When O interstitial near the amorphous Al2O3/amorphous SiO2 interface (0.9 Å inside a-Al2O3 from interface 2, Al coordination number 4 (q = +2) and 4 (q = -2)) is calculated with HSE06 (remark: one site in one model; shallow levels aren't counted; a charge that is stable in HSE06 wasn't tried in r2SCAN; the defect moves or rebonds away from this site), the equilibrium charge state for EF = E_VBM of a-Al2O3 is 2 e and the thermodynamically stable charge state for EF at the a-Al2O3 CBM is -2 e.